| Crystal | Case | Theory | Remark | C_Q (e²qQ/h) of ¹⁷O [MHz] | Asymmetry parameter of the nuclear quadrupole interaction |
|---|---|---|---|---|---|
| a-InGaZnO4 (cooling rate 270 K/ps) | O atom (bonded to 2 In and 1 Ga; to 2 In, 1 Ga and 1 Zn without the defect; 3.46 Å from the defect) at interstitial H (charge +1; as a hydroxyl; nearest metals Zn at 2.6 Å, Zn at 2.6 Å, Zn at 2.7 Å, In at 2.9 Å and Ga at 3.1 Å) | DFT-r2SCAN | such values missed their lab check; a learned potential made the glass | 3.05 | 0.72 |